Relaxed structures from a DFT study of P at the coincidence interface of Mo(110) with N-terminated WC-type TaN(0001)

They can include metastable forms and reference structures, such as a clean host or a free molecule. Learned potentials proposed many of the starting structures, and made any amorphous part.

A slab (Mo89N56PTa42), relaxed in r2SCAN with the first 43 atoms held:
188
Lattice="0 7.7175 0 -13.6428 0 0 0 0 34.03" pbc="T T F"
Ta -7.311 0.34 13.397
Ta -13.247 1.516 13.412
Ta -2.503 2.002 13.376
Ta -5.38 2.527 13.371
Ta -8.296 3.112 13.43
Ta -0.578 4.255 13.393
Ta -3.467 4.739 13.373
Ta -6.343 5.292 13.394
Ta -12.262 6.477 13.447
Ta -1.54 6.986 13.381
Ta -4.421 7.488 13.366
Ta -10.272 0.92 13.471
Ta -11.268 3.704 13.487
Ta -9.288 5.874 13.455
N -6.949 1.996 14.668
N -7.91 4.771 14.691
N -5.987 6.945 14.685
N -8.869 7.511 14.684
N -12.034 0.483 14.808
N -1.248 0.929 14.797
N -4.09 1.382 14.767
N -9.873 2.564 14.752
N -13.005 3.226 14.801
N -2.207 3.646 14.785
N -5.044 4.138 14.751
N -0.305 5.943 14.792
N -3.147 6.373 14.777
N -10.993 5.407 14.867
Mo -2.553 1.939 16.229
Mo -5.4 2.187 16.242
Mo -0.736 4.326 16.245
Mo -3.5 4.634 16.224
Mo -1.613 6.983 16.233
Mo -4.436 7.294 16.222
Mo -13.432 1.659 16.27
Mo -9.119 4.539 16.331
Mo -6.352 4.677 16.347
Mo -12.505 6.724 16.314
Mo -10.798 1.793 16.408
Mo -8.129 2.03 16.39
Mo -9.86 7.12 16.394
Mo -7.203 7.239 16.376
Mo -11.783 4.179 16.456
P -1.789 5.363 5.445
N -2.079 3.921 6.371
N -0.404 5.839 6.389
N -2.927 6.313 6.362
N -11.899 0.359 6.532
N -1.151 0.987 6.508
N -4.04 1.507 6.466
N -7.027 2.042 6.52
N -5.051 4.245 6.516
N -8.002 4.792 6.543
N -5.984 6.968 6.5
N -9.921 2.558 6.558
N -12.859 3.16 6.551
N -10.941 5.328 6.552
N -8.93 7.558 6.566
Ta -7.295 0.353 7.537
Ta -13.178 1.461 7.529
Ta -2.462 2.074 7.537
Ta -5.37 2.535 7.513
Ta -6.37 5.334 7.516
Ta -4.351 7.551 7.54
Ta -10.297 0.878 7.595
Ta -8.324 3.121 7.566
Ta -11.233 3.668 7.578
Ta -0.458 4.199 7.649
Ta -3.511 4.765 7.615
Ta -9.338 5.885 7.588
Ta -12.251 6.418 7.609
Ta -1.482 7.097 7.639
N -1.18 0.926 9.148
N -4.108 1.449 9.096
N -7.042 2.002 9.125
N -2.151 3.664 9.094
N -5.079 4.214 9.119
N -8.026 4.761 9.143
N -0.184 5.893 9.122
N -3.136 6.441 9.089
N -6.069 6.974 9.111
N -11.891 0.353 9.161
N -9.964 2.564 9.162
N -12.858 3.132 9.171
N -10.93 5.333 9.167
N -9.005 7.513 9.164
Ta -7.364 0.349 10.515
Ta -13.2 1.474 10.533
Ta -2.485 2.013 10.493
Ta -5.411 2.552 10.491
Ta -8.335 3.108 10.537
Ta -0.532 4.231 10.527
Ta -3.457 4.766 10.498
Ta -6.386 5.31 10.505
Ta -1.509 6.979 10.514
Ta -4.438 7.516 10.484
Ta -10.281 0.913 10.563
Ta -11.253 3.675 10.569
Ta -9.309 5.869 10.557
Ta -12.224 6.434 10.554
N -4.102 1.442 11.927
N -7.023 2 11.948
N -2.164 3.664 11.945
N -5.075 4.196 11.936
N -3.133 6.409 11.935
N -6.046 6.952 11.936
N -11.914 0.385 12.005
N -1.19 0.924 11.956
N -9.958 2.571 12.014
N -12.883 3.145 11.993
N -8 4.763 11.972
N -10.94 5.334 12.026
N -0.216 5.894 11.976
N -8.982 7.522 11.99
Mo -0.846 0.586 18.5
Mo -6.304 0.712 18.494
Mo -3.575 0.687 18.473
Mo -1.766 3.199 18.495
Mo -7.239 3.282 18.494
Mo -4.483 3.279 18.48
Mo -13.589 5.703 18.544
Mo -8.165 5.827 18.525
Mo -2.664 5.805 18.477
Mo -5.399 5.855 18.477
Mo -11.802 0.551 18.596
Mo -9.061 0.661 18.605
Mo -12.706 3.113 18.619
Mo -9.973 3.195 18.625
Mo -10.877 5.728 18.611
Mo -5.415 1.981 20.74
Mo -2.687 1.953 20.735
Mo -3.6 4.54 20.729
Mo -4.499 7.12 20.733
Mo -1.786 7.085 20.745
Mo -13.616 1.923 20.777
Mo -10.868 1.917 20.818
Mo -8.127 1.94 20.787
Mo -11.796 4.486 20.81
Mo -9.034 4.499 20.796
Mo -6.316 4.546 20.76
Mo -0.88 4.51 20.762
Mo -12.7 7.063 20.787
Mo -9.952 7.062 20.801
Mo -7.215 7.099 20.768
Mo -11.791 0.641 23.009
Mo -3.604 0.646 22.956
Mo -0.879 0.646 22.986
Mo -9.044 0.656 23.003
Mo -6.32 0.654 22.98
Mo -12.7 3.215 23.008
Mo -9.964 3.222 23.009
Mo -7.218 3.241 23.01
Mo -4.506 3.217 22.974
Mo -1.798 3.221 22.983
Mo -13.618 5.79 22.999
Mo -10.867 5.791 23.018
Mo -8.137 5.806 23.013
Mo -5.425 5.785 22.981
Mo -2.692 5.793 22.965
Mo -13.609 1.938 25.245
Mo -8.147 1.921 25.179
Mo -5.437 1.949 25.218
Mo -2.69 1.953 25.2
Mo -11.786 4.502 25.249
Mo -3.622 4.537 25.222
Mo -0.876 4.513 25.234
Mo -9.964 7.06 25.228
Mo -7.199 7.064 25.23
Mo -4.494 7.09 25.156
Mo -1.795 7.104 25.242
Mo -10.863 1.909 25.263
Mo -9.025 4.477 25.253
Mo -6.315 4.506 25.266
Mo -12.7 7.076 25.251
Mo -3.681 0.714 27.344
Mo -9.955 3.153 27.327
Mo -1.809 3.235 27.342
Mo -4.405 3.294 27.318
Mo -8.242 5.707 27.332
Mo -2.716 5.858 27.312
Mo -11.783 0.616 27.364
Mo -8.973 0.566 27.356
Mo -0.888 0.68 27.356
Mo -12.67 3.236 27.362
Mo -10.859 5.775 27.353
Mo -0.001 5.779 27.357
Mo -6.752 1.787 27.523
Mo -5.88 7.184 27.523
